CrUSe3 (No. 62), at a temperature of 300 K by DFT (r2SCAN) => a-axis κph within one 100 nm crystallite 1.1 W/m·K, κL ∥ b (within one 100 nm grain) 1.0 W/m·K, c-axis lattice thermal conductivity of a single 100 nm grain 0.77 W/m·K